HSE06 run on In1 Se3 Y1(112̄0) surface in R3c, 3.5-Å-thick slab finished: ionization potential (IP) = 5.0 eV
optPBE-vdW run on Pt5 Sn1(1 0 0) surface in C2/m, 16.7-Å-thick slab finished: electron work function = 5.3 eV
rVV10 run on In3 Se4 in R3̄m, Be incorporated on the In sublattice (3-fold site), 1/12 substitution finished: DOS near EF (about ±0.4 eV) = 0.195 states/eV per atom
LDA run on In2Al3N5 in R3m, neutral N vacancy (site 4 of 5), 40-atom cell (remark: doubtful) finished: total spin moment per cell = 0.466 Bohr magnetons, maximum spin magnetic moment on a single atom = 0.061 Bohr magnetons